Computed values

- Cu3SbSe4(100) surface [#121], 14.1 Å slab: r2SCAN (remark: doubtful: the cell's symmetry or starting geometry may have kept it from a lower structure) work function 5.52 eV
- AlGa2AsSb2 [#44]: PET-MAD-S 1.6 (machine-learned potential) formation energy -0.31 eV/atom
- tetragonal YC2 [I4/mmm], (100) surface, 7.2 Å film: PET-OMat-S (machine-learned potential) surface energy 1.14 J/m2
- MoWSe2Te2 [#156]: rev-vdW-DF2 lattice constant a 3.418 Å, lattice constant c 13.59 Å
- TiCrSb2 [P-3m1], (11-20) surface, 8.1 Å film: PBE work function 4.28 eV
- AgTi(110) surface [#129], 6.0 Å slab: r2SCAN (remark: doubtful: it includes the strain energy of another functional's geometry) surface energy 1.80 J/m2
- AuH4CoO4 [P-1], sheet, 1 layer: rVV10 height between the outermost atoms 3.868 Å
- PdSb2 [C2/c], (001) surface, 15.0 Å film: PBE (remark: doubtful: it includes the strain energy of another functional's geometry) surface energy 0.67 J/m2
- BiAg3Se3 [#161]: PBE hole mass (harmonic mean over directions) 0.380 m_e
- CrB-type calcium monosilicide(001) surface, 9.7 Å slab: RPBE work function 3.31 eV
- HfSn2Te3Se3, sheet: LDA (remark: doubtful: it includes the strain energy of another functional's geometry) energy of mixing from HfSn2Se6 and HfSn2Te6 as such sheets -5.058 meV/atom
- MoWNb(010) surface [#42], 4.5 Å slab: PBEsol surface energy 2.99 J/m2
- GaAlN2 [Cm], neutral Ga interstitial, 48-atom cell, from the pure elements: PBE formation energy 8.75 eV
- In5P4As [Cm], neutral P vacancy (site 4 of 4), 30-atom cell: PBE+D3 computed widest gap near the Fermi level 0.200 eV, computed gap between filled and empty levels 0.000 eV
- monoclinic ZrO2 [P21/c], (010) surface, 7.9 Å film: RPBE electron affinity 1.00 eV [lab value: ZrO2 (phase not stated): electron affinity = 2.07 eV]
- V2ZrN3(10-10) surface [#164], 5.2 Å slab: PBEsol mean distance to the nearest neighbour 1.901 Å, distance between the film's outermost nuclei 4.170 Å, shortest distance between two atoms 1.847 Å
- In3P2Sb [P3m1]: PET-MAD-S 1.6 (machine-learned potential) formation energy -0.28 eV/atom
- PbMg3O4 [#107]: LDA (remark: doubtful) hole mass (harmonic mean over directions) 0.903 m_e, highest zone-centre vibration of the computed cell 612.3 cm⁻¹
- L10 NiPd(110) surface [#123], 7.5 Å slab: EAM (force field) surface energy 1.64 J/m2
- rock-salt LiCl [Fm-3m]: PBEsol static dielectric constant 11.4 [lab value: static permittivity = 11.89 (NaCl structure, 300 K, 500 Hz to 20 MHz)]
- NdBi2O4Br [P4/mmm], Ge substituting for Bi, 1 in 8: r2SCAN density of states within about 0.4 eV of the Fermi level 0.414 states/eV per atom, spin polarisation near the Fermi level 95.40 %, net spin moment of the cell 11 μB, largest spin moment on one atom 2.551 μB
- HfZrSe2Te2 [P2/m], sheet, 1 layer: rev-vdW-DF2 mean distance to the nearest neighbour 2.745 Å, height between the outermost atoms 3.715 Å, lattice constant a 3.840 Å, lattice constant b 6.633 Å
- K3RbH4 [Pm-3m]: TPSS electron effective mass 0.53 m_e
- TaTiLaO6(11-20) surface [#149], 10.5 Å slab: optB86b-vdW electron affinity 4.09 eV
- ZnHg2Cd3Te6 [#156], In replacing Hg (site 2 of 2), doped with 25% indium: LDA (remark: doubtful) net spin moment of the cell 0.000 μB, largest spin moment on one atom 0.000 μB
- tetragonal SiS2 [I-42d], (110) surface, 7.8 Å film: PBEsol surface energy 0.70 J/m2
- HfZrCrN3 [P3m1]: PBE lattice constant a 3.174 Å, lattice constant c 7.452 Å
- ordered Sn0.5Ge0.25Si0.25(11-20) surface [#160], 4.3-Å-thick slab passivated with hydrogen: HSE06 ionization potential 5.32 eV
- In2AlP3 [P-3m1], (10-10) surface, 9.8 Å film: PBEsol surface energy 0.75 J/m2
- PdPtGeSi [#31]: PBEsol lattice constant a 3.579 Å, lattice constant b 5.685 Å, lattice constant c 6.057 Å, density 10.84 g/cm³, mean distance to the nearest neighbour 2.450 Å, shortest distance between two atoms 2.421 Å
- PdNiInSb [Pmn21], (100) surface, 7.3 Å film: optB88-vdW (remark: doubtful: it includes the strain energy of another functional's geometry) surface energy 1.17 J/m2
- SnSi2Ge3(010) surface [#44], 12.1-Å-thick slab passivated with hydrogen: PET-OMAD-S (machine-learned potential) surface energy relative to the bulk and H2 molecules 0.226 J/m²